DFT results

rhombohedral GaAlO₃ in R3c, #161 | GGA-PBE | hole effective mass (harmonic mean over directions) 1.553 m_0
tetragonal LaYAl₂O₆ in I4̄2m, #121 | AM05 | hole effective mass (harmonic mean over directions) 1.082 m_0